First-principles data

* ZnGa₂GeN₄ (I4̄2m, #121): r2SCAN meta-GGA (remark: signs depend on the cell's orientation) piezoelectric stress coefficient (e14) -0.38 C/m², piezoelectric stress coefficient (e36) -0.35 C/m²
* Al₆C₃N₂ (R3̄m, #166), hole-type charge carriers: r2SCAN+SOC (remark: The undoped crystal's own electrons and holes change the coefficient by 10 μV/K or more up to 10²⁰ per cm³ at 300 K, up to 10²¹ at 600 K and up to 10²¹ at 900 K, and the second set's often at heavier doping and lower temperature too. Those values, of which some even have their sign reversed, hang on the gap, and on giving electrons and holes the same relaxation time. r2SCAN can close a real gap. HSE06 gives these bands a gap of 0.40 eV) highest power factor over relaxation time (300 K) 6.8 ×10¹⁰ W/(m K² s), highest power factor over relaxation time (600 K) 12 ×10¹⁰ W/(m K² s), highest power factor over relaxation time (900 K) 11 ×10¹⁰ W/(m K² s)
* alpha-TeO₂: r2SCAN meta-GGA largest Pockels coefficient 0.51 pm/V, largest n3r 5.85 pm/V, largest n3r over the permittivity along the field 0.30 pm/V
* Ba4Sn2O (P21/m): r2SCAN meta-GGA (remark: may be too low, without LO-TO splitting) highest phonon frequency 333 cm-1
* LiMnO4·3H2O (P63mc), electrons: r2SCAN+SOC (remark: The electrons are so heavy that they may hop rather than move in bands, which the calculation assumes) highest power factor over relaxation time (300 K) 10 ×10¹⁰ W/(m K² s), highest power factor over relaxation time (600 K) 9.3 ×10¹⁰ W/(m K² s), highest power factor over relaxation time (900 K) 7.6 ×10¹⁰ W/(m K² s)
* Mg₆PdO₈ (Fm3̄m, #225), T/K = 600: r2SCAN meta-GGA lattice thermal conductivity 8.2 W/(m K), isotopically pure lattice thermal conductivity 8.3 W/(m K), lattice thermal conductivity in 100 nm grains 6.0 W/(m K), lattice thermal diffusivity 2.2 mm²/s, isochoric heat capacity 3.82 MJ/(m³ K), heat capacity weighted anharmonic linewidth percent of frequency 2.3
* CsSmMnSe₃ (Cmcm, #63), T/K = 600: r2SCAN+rVV10 lattice thermal conductivity (a) 1.1 W/(m K), lattice thermal conductivity (b) 0.33 W/(m K), lattice thermal conductivity (c) 0.66 W/(m K)
* HgCd₃S₄ (P4̄3m, #215): r2SCAN+SOC (remark: The undoped crystal's own electrons and holes change the coefficient by 10 μV/K or more up to 10¹⁸ per cm³ at 900 K, and the second set's often at heavier doping and lower temperature too. Those values hang on the gap, and on giving electrons and holes the same relaxation time. r2SCAN usually makes a gap too narrow. HSE06 gives these bands a gap of 1.65 eV) undoped Seebeck coefficient with scattering by density of states (600 K) -866 μV/K, undoped Seebeck coefficient with scattering by density of states (900 K) -564 μV/K
* HfS₂ (P2₁/m, #11), electron transport: HSE06+SOC Seebeck coefficient at 600 K (doping 1e+18 per cm³) -526 μV/K, Seebeck coefficient at 600 K (doping 1e+19 per cm³) -330 μV/K, Seebeck coefficient at 600 K (doping 1e+20 per cm³) -160 μV/K, Seebeck coefficient at 600 K (doping 1e+21 per cm³) -89 μV/K
* ε-Zn(OH)₂: r2SCAN meta-GGA static dielectric constant 5.2
* zinc-blende MgSe (F4̄3m, #216), hole-type charge carriers: PBEsol on HSE06 bands+SOC highest phonon energy 43 meV
* Nb7Ni6 (R-3m): r2SCAN meta-GGA rms displacement along one axis at 298 K (Nb) 0.066 Å, rms displacement along one axis at 298 K (Ni) 0.069 Å